First-principles data

Within SevenNet-0 (machine-learned potential), HfTiZr2O8 in C222 (remark: doubtful: the cell and its end members may not have kept one structure) is found to have an E_mix (ref. HfZrO4 and TiZrO4, both I-4m2) of 3.533 meV per atom.